{"formula": "bare copper(111)", "case": "reaction Ru(EtCp)2 → Ru(EtCp)* + EtCp* (Ru(EtCp)2 = bis(ethylcyclopentadienyl)ruthenium) at a full inhibitor layer of butylsilane (bound by SiH3(nBu) → SiC4H11* + ½ H2; 6.1 per nm²), 1.48 nm² cell", "xc": "rev-vdW-DF2//r²SCAN+rVV10", "remark": "not checked against measurements; a surface atom is drawn up, over an unknown barrier; from a constrained structure, not a true saddle; its electronic state is in doubt", "transition-state energy (relative to the separated reactants) [eV]": 4.87, "activation barrier (from the adsorbed state) [eV]": 5.31}
{"formula": "TiN(100) (clean surface)", "case": "reaction [CH3O]* + Mo(cht)(CO)3 → [CH3O]Mo(cht)(CO)2* + CO (Mo(cht)(CO)3 = tricarbonyl(cycloheptatriene)molybdenum) at a full inhibitor layer of trimethoxy(propyl)silane (bound by Si(nPr)(OMe)3 → SiC5H13O2* + CH3O*; 1.7 per nm²), less one molecule per cell,, 1.78 nm² cell, gas at 10 Pa", "xc": "transition-state theory on rev-vdW-DF2//r²SCAN+rVV10", "remark": "not checked against measurements; a spectator ligand has slipped on or left its metal; an unconfirmed saddle; with estimated vibrations", "Arrhenius activation energy of the reaction from the adsorbed state (250 °C) [eV]": 1.21, "log10 of the rate constant of the reaction from the adsorbed state in s⁻¹ (250 °C)": 1.4, "log10 of the reverse rate constant in s⁻¹ (250 °C)": 10.8, "log10 of the reaction probability per collision (250 °C)": -8.5}
{"formula": "bare c-TaN(100) (distorted)", "case": "inhibitor layer of acetic acid (bound by AcOH → C2H3O2* + ½ H2), 1.54 nm² cell", "xc": "optB88-vdW//r²SCAN+rVV10", "remark": "r2SCAN+rVV10 missed its lab check on layers' densities and losses; its electronic state is in doubt; r2SCAN+rVV10's magnetism here may be an artefact", "saturation coverage (until sites run out or further molecules gain over 1.3 eV less than the first) [molecules per nm²]": 5.2}
{"formula": "bare W(110)", "case": "reaction HfCl4 → HfCl3* + Cl* at a full inhibitor layer of (dimethylamino)dimethyl(3,3,3-trifluoropropyl)silane (bound by SiMe2(C2H4CF3)(NMe2) → SiC6H13NF3* + CH3*; 1.3 per nm²), less one molecule per cell,, 1.48 nm² cell, gas at 10 Pa", "xc": "transition-state theory on r²SCAN+rVV10", "remark": "not checked against measurements; with estimated vibrations", "log10 of the prefactor of the reaction from the adsorbed state in s⁻¹ (250 °C)": 13.1, "log10 of the rate constant of the reaction from the adsorbed state in s⁻¹ (250 °C)": 10.5}
{"formula": "a-HfO2 (6.7 OH/nm²)", "case": "reaction O-H* + Hf(OiPr)4 → O-Hf(OiPr)3* + iPrOH (Hf(OiPr)4 = tetraisopropoxohafnium) at a full inhibitor layer of aniline (bound by aniline + OH* → C6H6N* + H2O; 4.2 per nm²), 1.19 nm² cell, gas at 10 Pa", "xc": "transition-state theory on ωB97M-V//r²SCAN+rVV10", "remark": "not checked against measurements; a surface atom is drawn up, over an unknown barrier; an unconfirmed saddle; crowded by its periodic images; one patch of a glass that a learned potential made; with estimated vibrations", "log10 of the rate constant of the reaction from the adsorbed state in s⁻¹ (250 °C)": -6.1}
{"formula": "a-SiO2 (4.1 OH/nm²)", "case": "reaction [C10H22Si]H* + RuO4 → [C10H22Si]ORuO2(OH)* at a full inhibitor layer of (dimethylamino)dimethyl(octyl)silane (bound by SiMe2(nOct)(NMe2) + H* → SiC10H23* + C2H7N; 2.8 per nm²), less one molecule per cell,, 1.45 nm² cell, gas at 10 Pa", "xc": "transition-state theory on r²SCAN+rVV10", "remark": "not checked against measurements; one patch of a glass that a learned potential made; the reference layer relaxed to a lower form; the slab has a lower form; with estimated vibrations", "log10 of the net rate per site in s⁻¹, ignoring competing reactions (150 °C)": -4.8, "log10 of the net rate per site in s⁻¹, ignoring competing reactions (250 °C)": -3.7, "log10 of the net rate per site in s⁻¹, ignoring competing reactions (350 °C)": -3.3}
{"formula": "β-Si3N4(0001) with 6.0 OH and 6.0 NH per nm², carrying the product of O-H* + Ru(PhEt)(Et-chd) → O-Ru(PhEt)(Et-chd·H)*", "case": "reaction Ru(PhEt)(Et-chd·H)* + H2 → RuH(PhEt)(Et-chd·H)* + H* (with that H on an atom that held the fragment), 1.50 nm² cell", "xc": "optB88-vdW//r²SCAN+rVV10", "remark": "not checked against measurements; a lower path may exist; the slab has a lower form", "activation barrier (from the adsorbed state) [eV]": 0.88, "transition-state energy (relative to the separated reactants) [eV]": 0.75}
{"formula": "bare ruthenium(0001)", "case": "tetrakis(dimethylamido)hafnium adsorbed on a full inhibitor layer of octylphosphonic acid (bound by OctPO3H2 → PC8H18O3* + ½ H2; 5.7 per nm²), less one molecule per cell,, 1.57 nm² cell", "xc": "transition-state theory on optB88-vdW//r²SCAN+rVV10", "remark": "not checked against measurements; the reference layer relaxed to a lower form; with estimated vibrations", "log10 of the rate constant of molecular desorption in s⁻¹ (150 °C)": 8.4, "log10 of the rate constant of molecular desorption in s⁻¹ (250 °C)": 10.4, "log10 of the rate constant of molecular desorption in s⁻¹ (350 °C)": 11.8}
{"formula": "amorphous MoO3 with 4.1 OH per nm² (a model of molybdenum's native oxide)", "case": "tricarbonyl(trimethylenemethane)ruthenium adsorbed on a full inhibitor layer of butanethiol (bound by BuSH + OH* → C4H9S* + H2O; 4.1 per nm²), less one molecule per cell,, 1.46 nm² cell, gas at 10 Pa", "xc": "transition-state theory on r²SCAN+rVV10", "remark": "not checked against measurements; one patch of a glass that a learned potential made; with estimated vibrations", "log10 of the equilibrium fractional coverage by the intact molecule, ignoring reactions (250 °C)": -7.0}
{"formula": "bare cobalt(0001)", "case": "MoCl5 adsorbed on a full inhibitor layer of butanethiol (bound by BuSH → C4H9S* + ½ H2; 6.1 per nm²), 1.47 nm² cell", "xc": "transition-state theory on optB88-vdW//r²SCAN+rVV10", "remark": "not checked against measurements; the adsorbed precursor is ionized, so this holds only at about one per cell; with estimated vibrations", "Arrhenius activation energy of molecular desorption (400 °C) [eV]": 1.05, "log10 of the rate constant of molecular desorption in s⁻¹ (250 °C)": 6.7, "log10 of the rate constant of molecular desorption in s⁻¹ (400 °C)": 9.0, "log10 of the rate constant of molecular desorption in s⁻¹ (550 °C)": 10.4}
{"formula": "Si(100)-(2×1), with one H on each dimer atom, carrying the product of Mo(MeCp)(CO)2(NO) → Mo(MeCp)(CO)(NO)* + CO", "case": "H2 adsorbed, 1.18 nm² cell", "xc": "transition-state theory on optB88-vdW//r²SCAN+rVV10", "remark": "not checked against measurements", "Arrhenius activation energy of molecular desorption (250 °C) [eV]": 0.01, "log10 of the rate constant of molecular desorption in s⁻¹ (150 °C)": 11.8, "log10 of the rate constant of molecular desorption in s⁻¹ (250 °C)": 11.8, "log10 of the rate constant of molecular desorption in s⁻¹ (350 °C)": 11.8, "log10 of the rate constant of molecular desorption in s⁻¹ (450 °C)": 11.8}